DFT results

crystal, symmetry, functional, mass per unit volume [g/cm3], energy relative to the most stable decomposition products [meV atom⁻¹], cohesive energy (E_coh) [eV atom⁻¹]
MgZrAs2Se6, No. 14, r²SCAN+rVV10, 4.83, 64, 3.79